Crystal  Space group  Case  Theory  Remark  Net spin moment of the cell [μB]  Largest spin moment on one atom [μB]
In2O7Si2  No. 12  tungsten substitutional on silicon (W_Si), 16.7% W  r2SCAN  -  1.926  0.795
orthorhombic MoO3  -  germanium substitutional on oxygen (Ge_O) (site 1 of 3), 8.33% Ge  LDA  doubtful  0.231  0.157
BiO3Sr  No. 146  nitrogen substitutional on oxygen (N_O) (site 1 of 2), 4.17% N  LDA  -  1  0.365
ILaTl  -  neutral lanthanum vacancy (V_La) in a sheet, 24-atom cell  PBEsol  doubtful  0.967  0.090